rhombohedral scandium thallium selenide ScTlSe2 (space group R-3m, no. 166), uniaxially strained by -1.2% along [0001] | GGA-PBE | energy relative to the unstrained cell: 0.801 meV/atom | uniaxial stress, positive in tension: -0.798 GPa
rhombohedral sodium bismuth oxide NaBiO2 (space group R-3m, no. 166), +4.5% isotropic strain within the (10-10) plane | GGA-PBE | energy relative to the unstrained cell: 21.58 meV/atom | mean in-plane stress, positive in tension: 4.720 GPa
C (space group Fd-3m), +1.8% shear strain between [110] and [001] | PBE+D3(BJ) | energy relative to the unstrained cell: 3.293 meV/atom | shear stress: 10.22 GPa
orthorhombic Tl2201 (space group Cmce, no. 64), -0.8% isotropic strain within the (001) plane | PET-MAD-S 1.6 (machine-learned potential) | energy relative to the unstrained cell: 0.993 meV/atom | mean in-plane stress, positive in tension: -1.276 GPa
trigonal AlGaNAs (space group P3m1, no. 156), (0001) plane strained biaxially by -3%, remaining dimensions unchanged | PET-OMAD-S (machine-learned potential) | energy relative to the unstrained cell: 20.03 meV/atom | mean in-plane stress, positive in tension: -7.258 GPa
orthorhombic scandium gallium aluminum nitride ScGaAlN3 (space group Imm2, no. 44), (001) plane strained biaxially by +2%, remaining dimensions unchanged | PET-MAD-S 1.6+D3(BJ) (machine-learned potential) | energy relative to the unstrained cell: 13.73 meV/atom | mean in-plane stress, positive in tension: 10.93 GPa
spinel Ti2MnO4, under uniaxial strain of +1.5% in the [110] direction, other dimensions fixed | CHGNet 0.3.0 (machine-learned potential) | energy relative to the unstrained cell: 1.078 meV/atom | uniaxial stress, positive in tension: 1.958 GPa
rhombohedral ordered Hf0.8Zr0.2N (space group R-3m, no. 166), -1.5% isotropic strain within the (0001) plane | PET-MAD-S 1.6 (machine-learned potential) | energy relative to the unstrained cell: 5.898 meV/atom | mean in-plane stress, positive in tension: -5.401 GPa